[WC] Al2InBP4 in Amm2, point defect Be(B), substitution level 1/4 (remark: doubtful: it includes the strain energy of another functional's geometry): energy of substitution = -1.2 eV
[MS-B86bl] W2Nb in P-3m1, (10-10) surface plane, d_slab = 7.8 Å: calculated band-gap energy = 0.0 eV
[vdW-DF-cx] TlInF3 in C2/m, (110) surface, 16.7 Å film: electron affinity (EA) = 3.5 eV
[HSE06] Sn4Ni3Pt2 in P3m1: calculated band-gap energy = 0.0 eV
[HSE06] GaPd4La2As3 in P-4m2, point defect B(i)^{0}, supercell of 30 atoms: D(E) averaged from about 0.4 eV below to about 0.4 eV above EF = 0.324 states/eV per atom
[HSE06] Sn4GeTe5 in I4, (110) surface, 13.9 Å film: electron affinity (EA) = 3.4 eV
[PBEsol] chalcopyrite CdGeAs2 in I-42d (remark: doubtful: the k-points may have missed a band edge, or a crossing of bands): calculated occupied-unoccupied gap = 0.037 eV, calculated largest spacing between adjacent energy levels near the Fermi level = 0.247 eV; vs lab value: band gap 0.53 eV (0 K)
[TASK] Ir3S8 in R-3: calculated band-gap energy = 0.0 eV
[HSE06] CrSr2N3 in P-1: calculated band-gap energy = 1.9 eV
[PBEsol] Cu2SiS3 in Fdd2, point defect O(S) (site 3 of 3), substitution level 1/12: energy of substitution = -2.0 eV
[PBEsol] SnPd4Y2 in R-3m: cell volume per atom = 19 A^3/atom
[DD-RSH-CAM] YAgSn2S4 in P2/m: calculated band-gap energy = 1.1 eV
[SOGGA] Sr2SbBr in I41/amd: hole effective mass (harmonic mean over directions) = 0.309 m_0, modulus of rigidity (Hill average) = 17.81 GPa, modulus of elasticity (Hill average) = 44.17 GPa, C11 = 82.61 GPa, C12 = 9.13 GPa, C13 = 8.94 GPa
[SevenNet-0 (machine-learned potential)] Co4IrRu in Amm2, (010) surface plane, d_slab = 3.9 Å: surface energy = 2.7 J m-2
[HSE06] Hg2MgSSe2 in Cmc21: calculated band-gap energy = 1.2 eV
[LDA] 2H-NbS2, point defect Si(S), substitution level 1/16: D(E) averaged from about 0.4 eV below to about 0.4 eV above EF = 0.495 states/eV per atom
[r2SCAN] BiZr6Sb in Pm-3, point defect Al(Sb), substitution level 1/8: lattice constant a = 5.648 angstrom, average of the 12 shortest interatomic distances from the doping site = 3.128 angstrom, volume change per atom = -0.191 %
[LAK] TlKO2 in R-3m, (11-20) surface plane, d_slab = 5.2 Å: calculated minimum vertical band gap = 2.055 eV
[r2SCAN] WTi2IrO8 in Cmm2, neutral Ti vacancy (site 2 of 2), 24-atom cell: mean outward relaxation of the nearest neighbours around the defect = 0.168 angstrom, maximum atomic displacement in the host lattice = 0.249 angstrom
[r2SCAN+D3(BJ)-ATM] ZnZrSc4 in P4/mmm, (110) surface plane, d_slab = 4.5 Å: calculated band-gap energy = 0.0 eV
[r2SCAN] AgPt2B in R3m, (11-20) surface plane, d_slab = 4.5 Å (remark: doubtful): D(E) averaged from about 0.2 eV below to about 0.2 eV above EF = 0.389 states/eV per atom
[HSE06] Pt8Ge in I4/mmm, (001) surface, 5.9 Å film: D(E) averaged from about 0.2 eV below to about 0.2 eV above EF = 0.627 states/eV per atom
[optB88-vdW] Cd2Hg2ZnS5 in Cm, (010) surface, 8.1 Å film (remark: doubtful: it includes the strain energy of another functional's geometry): surface energy = 0.5 J m-2
[r2SCAN] BaS2 in C2/c, Se substituting for S, 1 in 16: energy of substitution = 0.2 eV